First-principles data

Task: estimate the Boltzmann equation in PET-MAD, on a structure that the potential relaxed and DFT didn't result for GaMg2AsN4 (space group I-4) (temperature: 300).
Answer: average lattice thermal conductivity at 300 K from the Boltzmann transport equation with a machine-learned potential 54.81 W/m·K, largest eigenvalue of the κ_l tensor at 300 K (MLIP + BTE) 58.38 W/m·K, κ_L along the lowest-κ direction at 300 K (MLIP, BTE) 53.03 W/m·K, κ_L anisotropy (max/min) at 300 K from the phonon BTE with an ML potential 1.10, isotopically pure mean κ_L at 300 K (MLIP, BTE) 57.13 W/m·K and avg. phonon linewidth/frequency (300 K, BTE, ML potential) 0.42 %

Task: estimate the Boltzmann equation in PET-MAD, on a structure that the potential relaxed and DFT didn't result for SrThV2O8 (space group I-4) (temperature: 300).
Answer: average lattice thermal conductivity at 300 K from the Boltzmann transport equation with a machine-learned potential 4.19 W/m·K, largest eigenvalue of the κ_l tensor at 300 K (MLIP + BTE) 4.65 W/m·K, κ_L along the lowest-κ direction at 300 K (MLIP, BTE) 3.27 W/m·K, κ_L anisotropy (max/min) at 300 K from the phonon BTE with an ML potential 1.42, isotopically pure mean κ_L at 300 K (MLIP, BTE) 4.19 W/m·K and avg. phonon linewidth/frequency (300 K, BTE, ML potential) 1.84 %

Q: What does Boltzmann equation in PET-MAD, on a structure that the potential relaxed and DFT didn't give for Mo3PtMgO8 (space group P6_3mc) (temperature: 300)?
A: The average lattice thermal conductivity at 300 K from the Boltzmann transport equation with a machine-learned potential is 12.76 W/m·K, the largest eigenvalue of the κ_l tensor at 300 K (MLIP + BTE) is 13.88 W/m·K, the κ_L along the lowest-κ direction at 300 K (MLIP, BTE) is 10.54 W/m·K, the κ_L anisotropy (max/min) at 300 K from the phonon BTE with an ML potential is 1.32, the isotopically pure mean κ_L at 300 K (MLIP, BTE) is 12.95 W/m·K and the avg. phonon linewidth/frequency (300 K, BTE, ML potential) is 1.19 %.

Task: estimate the Boltzmann equation in PET-MAD, on a structure that the potential relaxed and DFT didn't result for Be2ZnSe3 (space group P3m1) (temperature: 300, grain: 20).
Answer: average lattice thermal conductivity at 300 K from the Boltzmann transport equation with a machine-learned potential 18.60 W/m·K, isotopically pure mean κ_L at 300 K (MLIP, BTE) 22.31 W/m·K, avg. phonon linewidth/frequency (300 K, BTE, ML potential) 0.71 %, MLIP-BTE fraction of phonon thermal conductivity arising from intermode tunneling at 300 K 4.05 %, 4ph share of the total scattering rate of heat-carrying phonons at 300 K (phonon BTE with an ML potential) 8.9 % and mean free path above which phonons carry half of the heat at 300 K (Boltzmann transport, machine-learned potential) 68.4 nm

Task: estimate the Boltzmann equation in PET-MAD, on a structure that the potential relaxed and DFT didn't result for Rh3Ga3InAu7O14 (space group P6_3) (temperature: 300, grain: 50).
Answer: average lattice thermal conductivity at 300 K from the Boltzmann transport equation with a machine-learned potential 12.82 W/m·K, largest eigenvalue of the κ_l tensor at 300 K (MLIP + BTE) 17.73 W/m·K, κ_L along the lowest-κ direction at 300 K (MLIP, BTE) 10.37 W/m·K, κ_L anisotropy (max/min) at 300 K from the phonon BTE with an ML potential 1.71, isotopically pure mean κ_L at 300 K (MLIP, BTE) 13.37 W/m·K and avg. phonon linewidth/frequency (300 K, BTE, ML potential) 1.11 %

Q: What does Boltzmann equation in PET-MAD, on a structure that the potential relaxed and DFT didn't give for MgB2C2 (space group Pbcn) (temperature: 300)?
A: The average lattice thermal conductivity at 300 K from the Boltzmann transport equation with a machine-learned potential is 30.97 W/m·K, the largest eigenvalue of the κ_l tensor at 300 K (MLIP + BTE) is 41.77 W/m·K, the κ_L along the lowest-κ direction at 300 K (MLIP, BTE) is 10.86 W/m·K, the κ_L anisotropy (max/min) at 300 K from the phonon BTE with an ML potential is 3.85, the isotopically pure mean κ_L at 300 K (MLIP, BTE) is 35.18 W/m·K and the avg. phonon linewidth/frequency (300 K, BTE, ML potential) is 0.83 %.

Q: What does Boltzmann equation in PET-MAD, on a structure that the potential relaxed and DFT didn't give for Sn2LuBaSbTeO12 (space group P3) (temperature: 300)?
A: The average lattice thermal conductivity at 300 K from the Boltzmann transport equation with a machine-learned potential is 4.79 W/m·K, the largest eigenvalue of the κ_l tensor at 300 K (MLIP + BTE) is 5.94 W/m·K, the κ_L along the lowest-κ direction at 300 K (MLIP, BTE) is 2.49 W/m·K, the κ_L anisotropy (max/min) at 300 K from the phonon BTE with an ML potential is 2.39, the isotopically pure mean κ_L at 300 K (MLIP, BTE) is 4.85 W/m·K and the avg. phonon linewidth/frequency (300 K, BTE, ML potential) is 1.07 %.

Task: estimate the Boltzmann equation in PET-MAD, on a structure that the potential relaxed and DFT didn't result for PdZn2HgO4 (space group P2/m) (temperature: 300).
Answer: average lattice thermal conductivity at 300 K from the Boltzmann transport equation with a machine-learned potential 14.92 W/m·K, largest eigenvalue of the κ_l tensor at 300 K (MLIP + BTE) 23.77 W/m·K, κ_L along the lowest-κ direction at 300 K (MLIP, BTE) 8.34 W/m·K, κ_L anisotropy (max/min) at 300 K from the phonon BTE with an ML potential 2.85, isotopically pure mean κ_L at 300 K (MLIP, BTE) 15.48 W/m·K and avg. phonon linewidth/frequency (300 K, BTE, ML potential) 1.03 %

Q: What does Boltzmann equation in PET-MAD, on a structure that the potential relaxed and DFT didn't give for PdRaO3 (space group P6_3cm) (temperature: 300)?
A: The average lattice thermal conductivity at 300 K from the Boltzmann transport equation with a machine-learned potential is 7.62 W/m·K, the largest eigenvalue of the κ_l tensor at 300 K (MLIP + BTE) is 19.09 W/m·K, the κ_L along the lowest-κ direction at 300 K (MLIP, BTE) is 1.89 W/m·K, the κ_L anisotropy (max/min) at 300 K from the phonon BTE with an ML potential is 10.12, the isotopically pure mean κ_L at 300 K (MLIP, BTE) is 8.09 W/m·K and the avg. phonon linewidth/frequency (300 K, BTE, ML potential) is 1.66 %.

Task: estimate the Boltzmann equation in PET-MAD, on a structure that the potential relaxed and DFT didn't result for Cu13Mg6Co3RhSb3O26 (space group R3) (temperature: 300, grain: 50).
Answer: average lattice thermal conductivity at 300 K from the Boltzmann transport equation with a machine-learned potential 11.36 W/m·K, largest eigenvalue of the κ_l tensor at 300 K (MLIP + BTE) 15.01 W/m·K, κ_L along the lowest-κ direction at 300 K (MLIP, BTE) 9.53 W/m·K, κ_L anisotropy (max/min) at 300 K from the phonon BTE with an ML potential 1.57, isotopically pure mean κ_L at 300 K (MLIP, BTE) 11.57 W/m·K and avg. phonon linewidth/frequency (300 K, BTE, ML potential) 1.11 %

Task: estimate the Boltzmann equation in PET-MAD, on a structure that the potential relaxed and DFT didn't result for SnAlGa4KP6 (space group P3m1) (temperature: 300).
Answer: average lattice thermal conductivity at 300 K from the Boltzmann transport equation with a machine-learned potential 13.07 W/m·K, largest eigenvalue of the κ_l tensor at 300 K (MLIP + BTE) 17.88 W/m·K, κ_L along the lowest-κ direction at 300 K (MLIP, BTE) 3.46 W/m·K, κ_L anisotropy (max/min) at 300 K from the phonon BTE with an ML potential 5.16, isotopically pure mean κ_L at 300 K (MLIP, BTE) 13.80 W/m·K and avg. phonon linewidth/frequency (300 K, BTE, ML potential) 0.60 %

Q: What does Boltzmann equation in PET-MAD, on a structure that the potential relaxed and DFT didn't give for Cs5GeAs3 (space group Pnma) (temperature: 300)?
A: The average lattice thermal conductivity at 300 K from the Boltzmann transport equation with a machine-learned potential is 0.27 W/m·K, the largest eigenvalue of the κ_l tensor at 300 K (MLIP + BTE) is 0.35 W/m·K, the κ_L along the lowest-κ direction at 300 K (MLIP, BTE) is 0.23 W/m·K, the κ_L anisotropy (max/min) at 300 K from the phonon BTE with an ML potential is 1.55, the isotopically pure mean κ_L at 300 K (MLIP, BTE) is 0.27 W/m·K and the avg. phonon linewidth/frequency (300 K, BTE, ML potential) is 4.77 %.

Task: estimate the Boltzmann equation in PET-OMat, on a structure that the potential relaxed and DFT didn't result for CuVO2 (space group R-3m) (temperature: 300).
Answer: average lattice thermal conductivity at 300 K from the Boltzmann transport equation with a machine-learned potential 16.53 W/m·K, largest eigenvalue of the κ_l tensor at 300 K (MLIP + BTE) 23.47 W/m·K, κ_L along the lowest-κ direction at 300 K (MLIP, BTE) 13.06 W/m·K, κ_L anisotropy (max/min) at 300 K from the phonon BTE with an ML potential 1.80, isotopically pure mean κ_L at 300 K (MLIP, BTE) 16.64 W/m·K and avg. phonon linewidth/frequency (300 K, BTE, ML potential) 5.22 %

Q: What does Boltzmann equation in PET-MAD, on a structure that the potential relaxed and DFT didn't give for BeSiO3 (space group Ibam) (temperature: 300)?
A: The average lattice thermal conductivity at 300 K from the Boltzmann transport equation with a machine-learned potential is 27.24 W/m·K, the largest eigenvalue of the κ_l tensor at 300 K (MLIP + BTE) is 32.01 W/m·K, the κ_L along the lowest-κ direction at 300 K (MLIP, BTE) is 22.27 W/m·K, the κ_L anisotropy (max/min) at 300 K from the phonon BTE with an ML potential is 1.44, the isotopically pure mean κ_L at 300 K (MLIP, BTE) is 27.34 W/m·K and the avg. phonon linewidth/frequency (300 K, BTE, ML potential) is 0.84 %.

Task: estimate the Boltzmann equation in PET-MAD, on a structure that the potential relaxed and DFT didn't result for SrAlGeO6B (space group P-3) (temperature: 300).
Answer: average lattice thermal conductivity at 300 K from the Boltzmann transport equation with a machine-learned potential 6.29 W/m·K, largest eigenvalue of the κ_l tensor at 300 K (MLIP + BTE) 7.98 W/m·K, κ_L along the lowest-κ direction at 300 K (MLIP, BTE) 2.91 W/m·K, κ_L anisotropy (max/min) at 300 K from the phonon BTE with an ML potential 2.74, isotopically pure mean κ_L at 300 K (MLIP, BTE) 6.40 W/m·K and avg. phonon linewidth/frequency (300 K, BTE, ML potential) 1.47 %

Task: estimate the Boltzmann equation in PET-MAD, on a structure that the potential relaxed and DFT didn't result for PtSiS (space group P2_13) (temperature: 300).
Answer: average lattice thermal conductivity at 300 K from the Boltzmann transport equation with a machine-learned potential 41.72 W/m·K, largest eigenvalue of the κ_l tensor at 300 K (MLIP + BTE) 41.72 W/m·K, κ_L along the lowest-κ direction at 300 K (MLIP, BTE) 41.72 W/m·K, κ_L anisotropy (max/min) at 300 K from the phonon BTE with an ML potential 1.00, isotopically pure mean κ_L at 300 K (MLIP, BTE) 42.88 W/m·K and avg. phonon linewidth/frequency (300 K, BTE, ML potential) 0.25 %